Calculated properties

At the r2SCAN meta-GGA level, Co13Ni2 in P-1, No. 2 (remark: metallic, and in good metals electrons carry most of the heat) shows a B/G of 2.37, a longitudinal sound velocity of 6.00 km/s, a shear-wave speed c_s of 3.12 km/s, an average sound velocity of 3.49 km/s, a Debye temperature T_D of 467 K and a minimum lattice thermal conductivity of 1.4 W m-1 K-1.

At the r2SCAN meta-GGA level, Ca2Rh4AlSi3 in P-4m2 (remark: metallic, and in good metals electrons carry most of the heat) shows a B/G of 2.78, a longitudinal sound velocity of 5.85 km/s, a shear-wave speed c_s of 2.88 km/s, an average sound velocity of 3.24 km/s, a Debye temperature T_D of 376 K and a minimum lattice thermal conductivity of 0.98 W m-1 K-1.

At the r2SCAN meta-GGA level, Ag4S2F3 in C2/c, No. 15 (remark: metallic, and in good metals electrons carry most of the heat) shows a B/G of 8.88, a longitudinal sound velocity of 3.43 km/s, a shear-wave speed c_s of 1.07 km/s, an average sound velocity of 1.22 km/s, a Debye temperature T_D of 145 K and a minimum lattice thermal conductivity of 0.49 W m-1 K-1.

At the r2SCAN meta-GGA level, Sc4CoRhCu2 in R-3m, No. 166 (remark: metallic, and in good metals electrons carry most of the heat) shows a B/G of 2.30, a longitudinal sound velocity of 5.34 km/s, a shear-wave speed c_s of 2.80 km/s, an average sound velocity of 3.13 km/s, a Debye temperature T_D of 366 K and a minimum lattice thermal conductivity of 0.94 W m-1 K-1.

At the r2SCAN meta-GGA level, CaCr2B6 in Immm (remark: metallic, and in good metals electrons carry most of the heat) shows a B/G of 1.09, a longitudinal sound velocity of 9.96 km/s, a shear-wave speed c_s of 6.39 km/s, an average sound velocity of 7.02 km/s, a Debye temperature T_D of 995 K and a minimum lattice thermal conductivity of 2.9 W m-1 K-1.

At the r2SCAN meta-GGA level, Ta2RuPtSn2 in I-42d shows a B/G of 2.42, a longitudinal sound velocity of 4.77 km/s, a shear-wave speed c_s of 2.46 km/s, an average sound velocity of 2.76 km/s, a Debye temperature T_D of 303 K and a minimum lattice thermal conductivity of 0.74 W m-1 K-1.

According to r2SCAN meta-GGA, ordered Hf0.5Zr0.5O2 in I41md, No. 109 has a B/G of 2.13, a longitudinal sound velocity of 7.02 km/s, a shear-wave speed c_s of 3.77 km/s, an average sound velocity of 4.21 km/s, a Debye temperature T_D of 537 K and a minimum lattice thermal conductivity of 1.5 W m-1 K-1.

According to r2SCAN meta-GGA, LaHfNbN3 in P21/m, No. 11 (remark: metallic, and in good metals electrons carry most of the heat) has a B/G of 1.86, a longitudinal sound velocity of 6.35 km/s, a shear-wave speed c_s of 3.55 km/s, an average sound velocity of 3.96 km/s, a Debye temperature T_D of 498 K and a minimum lattice thermal conductivity of 1.3 W m-1 K-1.

According to r2SCAN meta-GGA, CaLaCuAl7 in P4mm, No. 99 (remark: metallic, and in good metals electrons carry most of the heat) has a B/G of 1.71, a longitudinal sound velocity of 6.04 km/s, a shear-wave speed c_s of 3.46 km/s, an average sound velocity of 3.85 km/s, a Debye temperature T_D of 422 K and a minimum lattice thermal conductivity of 0.98 W m-1 K-1.

According to r2SCAN meta-GGA, Pd6Ge2P in P-62m, No. 189 (remark: metallic, and in good metals electrons carry most of the heat) has a B/G of 3.71, a longitudinal sound velocity of 4.81 km/s, a shear-wave speed c_s of 2.14 km/s, an average sound velocity of 2.42 km/s, a Debye temperature T_D of 294 K and a minimum lattice thermal conductivity of 0.84 W m-1 K-1.

According to r2SCAN meta-GGA, Sc3GaAl in Cmcm, No. 63 (remark: metallic, and in good metals electrons carry most of the heat) has a B/G of 1.85, a longitudinal sound velocity of 5.82 km/s, a shear-wave speed c_s of 3.26 km/s, an average sound velocity of 3.63 km/s, a Debye temperature T_D of 397 K and a minimum lattice thermal conductivity of 0.93 W m-1 K-1.

According to r2SCAN meta-GGA, Ta5Mo4Cr in P4/mmm, No. 123 (remark: metallic, and in good metals electrons carry most of the heat) has a B/G of 2.88, a longitudinal sound velocity of 4.89 km/s, a shear-wave speed c_s of 2.38 km/s, an average sound velocity of 2.68 km/s, a Debye temperature T_D of 314 K and a minimum lattice thermal conductivity of 0.83 W m-1 K-1.

At the r2SCAN meta-GGA level, D023 MgAg3 (remark: metallic, and in good metals electrons carry most of the heat) shows a B/G of 2.69, a longitudinal sound velocity of 4.00 km/s, a shear-wave speed c_s of 1.99 km/s, an average sound velocity of 2.23 km/s, a Debye temperature T_D of 257 K and a minimum lattice thermal conductivity of 0.66 W m-1 K-1.

According to r2SCAN meta-GGA, Na5OsO6 in C2/m, No. 12 has a B/G of 1.43, a longitudinal sound velocity of 5.20 km/s, a shear-wave speed c_s of 3.13 km/s, an average sound velocity of 3.46 km/s, a Debye temperature T_D of 453 K and a minimum lattice thermal conductivity of 1.2 W m-1 K-1.

At the r2SCAN meta-GGA level, Ti2Ru3As2 in R3m, No. 160 shows a B/G of 2.39, a longitudinal sound velocity of 6.13 km/s, a shear-wave speed c_s of 3.18 km/s, an average sound velocity of 3.55 km/s, a Debye temperature T_D of 429 K and a minimum lattice thermal conductivity of 1.1 W m-1 K-1.

According to r2SCAN meta-GGA, VCrP2 in Pmc21, No. 26 (remark: metallic, and in good metals electrons carry most of the heat) has a B/G of 1.03, a longitudinal sound velocity of 7.01 km/s, a shear-wave speed c_s of 4.56 km/s, an average sound velocity of 5.00 km/s, a Debye temperature T_D of 615 K and a minimum lattice thermal conductivity of 1.5 W m-1 K-1.

At the r2SCAN+rVV10 level, Sr2ScHfAs4 in P2/m, No. 10 (remark: metallic, and in good metals electrons carry most of the heat) shows a B/G of 1.86, a longitudinal sound velocity of 4.53 km/s, a shear-wave speed c_s of 2.54 km/s, an average sound velocity of 2.82 km/s, a Debye temperature T_D of 289 K and a minimum lattice thermal conductivity of 0.63 W m-1 K-1.

According to r2SCAN+U, Na2Li3CoO4 in Pnnm, No. 58 has a B/G of 1.60, a longitudinal sound velocity of 6.83 km/s, a shear-wave speed c_s of 3.99 km/s, an average sound velocity of 4.43 km/s, a Debye temperature T_D of 603 K and a minimum lattice thermal conductivity of 1.7 W m-1 K-1.

At the r2SCAN meta-GGA level, YCo2SiC in Cmcm, No. 63 (remark: metallic, and in good metals electrons carry most of the heat) shows a B/G of 1.76, a longitudinal sound velocity of 7.04 km/s, a shear-wave speed c_s of 4.01 km/s, an average sound velocity of 4.45 km/s, a Debye temperature T_D of 566 K and a minimum lattice thermal conductivity of 1.5 W m-1 K-1.

According to r2SCAN+rVV10, Tl2HgSiSe4 in I-42m has a B/G of 2.51, a longitudinal sound velocity of 2.61 km/s, a shear-wave speed c_s of 1.33 km/s, an average sound velocity of 1.49 km/s, a Debye temperature T_D of 149 K and a minimum lattice thermal conductivity of 0.33 W m-1 K-1.

According to r2SCAN meta-GGA, Nb4FeNi in P4/mcc, No. 124 (remark: metallic, and in good metals electrons carry most of the heat) has a B/G of 3.15, a longitudinal sound velocity of 5.61 km/s, a shear-wave speed c_s of 2.65 km/s, an average sound velocity of 2.98 km/s, a Debye temperature T_D of 355 K and a minimum lattice thermal conductivity of 0.97 W m-1 K-1.

At the r2SCAN meta-GGA level, SrMn2AsP in I4mm shows a B/G of 2.10, a longitudinal sound velocity of 4.24 km/s, a shear-wave speed c_s of 2.29 km/s, an average sound velocity of 2.56 km/s, a Debye temperature T_D of 277 K and a minimum lattice thermal conductivity of 0.65 W m-1 K-1.

According to r2SCAN meta-GGA, LaHfGe3 in P63/mmc, No. 194 (remark: metallic, and in good metals electrons carry most of the heat) has a B/G of 1.55, a longitudinal sound velocity of 4.70 km/s, a shear-wave speed c_s of 2.77 km/s, an average sound velocity of 3.07 km/s, a Debye temperature T_D of 326 K and a minimum lattice thermal conductivity of 0.73 W m-1 K-1.

According to r2SCAN meta-GGA, CoV2Se4 in C2/m, No. 12 has a B/G of 1.62, a longitudinal sound velocity of 4.64 km/s, a shear-wave speed c_s of 2.70 km/s, an average sound velocity of 3.00 km/s, a Debye temperature T_D of 335 K and a minimum lattice thermal conductivity of 0.79 W m-1 K-1.

At the r2SCAN meta-GGA level, Zr3Ni4Bi4 in I-42m, No. 121 shows a B/G of 1.79, a longitudinal sound velocity of 4.38 km/s, a shear-wave speed c_s of 2.48 km/s, an average sound velocity of 2.75 km/s, a Debye temperature T_D of 295 K and a minimum lattice thermal conductivity of 0.67 W m-1 K-1.

At the r2SCAN+rVV10 level, TeS2 in R-3m, No. 166 shows a B/G of 1.85, a longitudinal sound velocity of 3.60 km/s, a shear-wave speed c_s of 2.02 km/s, an average sound velocity of 2.25 km/s, a Debye temperature T_D of 229 K and a minimum lattice thermal conductivity of 0.50 W m-1 K-1.

According to r2SCAN meta-GGA, Y4RhGa3 in Pmm2, No. 25 (remark: metallic, and in good metals electrons carry most of the heat) has a B/G of 2.67, a longitudinal sound velocity of 4.35 km/s, a shear-wave speed c_s of 2.18 km/s, an average sound velocity of 2.44 km/s, a Debye temperature T_D of 255 K and a minimum lattice thermal conductivity of 0.60 W m-1 K-1.

According to r2SCAN meta-GGA, Sc2Mn2C3 in C2/m, No. 12 (remark: metallic, and in good metals electrons carry most of the heat) has a B/G of 1.69, a longitudinal sound velocity of 7.59 km/s, a shear-wave speed c_s of 4.36 km/s, an average sound velocity of 4.85 km/s, a Debye temperature T_D of 635 K and a minimum lattice thermal conductivity of 1.8 W m-1 K-1.

According to r2SCAN meta-GGA, CaIr4Zn8 in I4/mmm (remark: metallic, and in good metals electrons carry most of the heat) has a B/G of 2.16, a longitudinal sound velocity of 4.46 km/s, a shear-wave speed c_s of 2.39 km/s, an average sound velocity of 2.67 km/s, a Debye temperature T_D of 317 K and a minimum lattice thermal conductivity of 0.82 W m-1 K-1.

At the r2SCAN meta-GGA level, Y5PtIn4 in P4/mmm, No. 123 (remark: metallic, and in good metals electrons carry most of the heat) shows a B/G of 2.39, a longitudinal sound velocity of 3.86 km/s, a shear-wave speed c_s of 2.00 km/s, an average sound velocity of 2.24 km/s, a Debye temperature T_D of 226 K and a minimum lattice thermal conductivity of 0.51 W m-1 K-1.

At the r2SCAN meta-GGA level, Sr2Mg12Au7 in P-6 (remark: metallic, and in good metals electrons carry most of the heat) shows a B/G of 3.10, a longitudinal sound velocity of 3.56 km/s, a shear-wave speed c_s of 1.69 km/s, an average sound velocity of 1.90 km/s, a Debye temperature T_D of 203 K and a minimum lattice thermal conductivity of 0.50 W m-1 K-1.

According to r2SCAN meta-GGA, Ti2PbC MAX phase (remark: metallic, and in good metals electrons carry most of the heat) has a B/G of 1.60, a longitudinal sound velocity of 5.31 km/s, a shear-wave speed c_s of 3.10 km/s, an average sound velocity of 3.44 km/s, a Debye temperature T_D of 410 K and a minimum lattice thermal conductivity of 1.0 W m-1 K-1.